Computed values

crystal & space group & case & method & result \\
\hline
BiSrRbBr₆ & P312, #149 & - & DFT (r2SCAN) & volume per atom 42 Å3/atom \\
HgCd3S2Se2 & R3m & - & DFT (r2SCAN) & wavenumber of the lowest-lying optical phonon at the Brillouin zone centre (negative if imaginary) 21.00 cm⁻¹ \\
Nb2Mn3Sn & R-3m & - & hybrid DFT (HSE06) & total magnetic moment per atom 2.0 Bohr magnetons per atom \\
Ga₅N₂As₃ & R3m, #160 & on the lattice of Ga5N2P3 & DFT (r2SCAN) & wavenumber of the lowest-lying optical phonon at the Brillouin zone centre (negative if imaginary) 42.65 cm⁻¹ \\